Simulation summary

InGaZnO₄ (space group #10), missing indium atom neighboring a gallium-on-zinc antisite defect, Ga and Zn ordered in rows, charge -1, spin 1/2, on the In site with 6 O at a mean 2.19 Å, about Cs symmetry, nucleus: In with 6 O at 2.11 to 2.29 Å, 3.97 Å from the atom with the most spin, mean of 2 alike
functional: DD-PBE0 on HSE06 geometries
quadrupole coupling eQVzz/h of ¹¹⁵In: -136 MHz
net spin on the atom (in its Voronoi cell): 0.000 electrons

c-In₂O₃, missing indium atom neighboring a magnesium-for-indium substitution, charge 0, spin 1, on the In site with 6 O at a mean 2.18 Å and the In site with 6 O at a mean 2.19 Å, about C1 symmetry, nucleus: In with 5 O at 2.09 to 2.16 Å, 3.71 Å from the atom with the most spin
functional: PBEsol on HSE06 geometries
quadrupole coupling eQVzz/h of ¹¹⁵In: 243 MHz
net spin on the atom (in its Voronoi cell): 0.003 electrons

zincite (ZnO), missing zinc atom neighboring an indium-for-zinc substitution, charge 0, spin 1/2, about C1 symmetry, nucleus: In with 4 O at 1.98 to 2.16 Å, part of the defect, 4.56 Å from the atom with the most spin
functional: PBEsol on HSE06 geometries
quadrupole coupling eQVzz/h of ¹¹⁵In: 243 MHz
net spin on the atom (in its Voronoi cell): 0.000 electrons